Computed values

At the PBE level, Al4Co (P-1) shows a computed band gap Eg of 0.00 eV.

At the PBE level, a (100)-oriented Hf3NbN4 surface (C2/m) (d_slab = 5.2 Å) shows a density of states within about 0.2 eV of the Fermi energy of 0.768 states/eV per atom.

According to PBEsol, In substituting for Cd (In_Cd) in CdPtF6 (R-3) (substitution level 1/4) (remark: doubtful: it includes the strain energy of another functional's geometry) has a substitution energy E_sub of -0.36 eV.

At the SevenNet-0 (machine-learned potential) level, Zr substituting for Hf in HfMoC (P3m1) (1 in 9) shows a substitution energy E_sub of 0.23 eV.

At the HSE06 level, a (11-20)-oriented ZrBeSi surface (P63/mmc) (d_slab = 3.7 Å) shows a WF of 4.18 eV.

According to r²SCAN, a neutral Hf vacancy (6-fold site) in Hf2S2SeTe (P3m1) (24-atom cell) (remark: doubtful: the cell, or its vacuum, may be too small for this result) has a density of states within about 0.4 eV of the Fermi energy of 0.166 states/eV per atom.

According to PBEsol, IrPdGe2 (Pmc21) (remark: without LO-TO splitting) has a maximum zone-center phonon frequency (no LO-TO splitting) of 267 cm-1.

At the PBEsol level, a neutral S vacancy (next to 1 Cd and 3 Zn) in CdZn2S2Se (P3m1) (24-atom cell) shows an average displacement of first-nearest-neighbor atoms away from the defect site of -0.173 Å and a maximum host-atom displacement of 1.042 Å.

According to PET-MAD-S 1.6 (machine-learned potential), ZrTa5C6 (P-3m1) has a bulk modulus B of 250 GPa.

At the r²SCAN level, a (11-20)-oriented HfVN2 surface (P-6m2) (d_slab = 7.1 Å) shows a density of states within about 0.2 eV of the Fermi energy of 0.567 states/eV per atom.

According to PBE, Cu substituting for Ni (Cu_Ni) in Mn3Ni3AsP2 (P-6) (substitution level 1/9) (remark: not the ground state) has a substitution energy E_sub of 1.13 eV.

According to optB86b-vdW, Na3MnCAsO7 (P21/m) (remark: doubtful) has a hole eff. mass (directional harmonic avg.) of 1.994 mₑ.